Simulation summary

Task: estimate the TASK on r²SCAN geometries result for O-doped GaAlAs$_2$ (P-4m2, 1.56% of As sites substituted, 3.4×10²⁰ cm⁻³) (ordered alloy, periodic array of neutral dopants, at the undoped r2SCAN lattice, site symmetry mm2, no spin-orbit coupling) (remark: not checked against measurements; another form is close in energy, and other methods may prefer it).
Answer: O share of the CB edge 0.5 % and CBM exchange splitting ΔE$_{ex}$ (minority − majority) -0.111 eV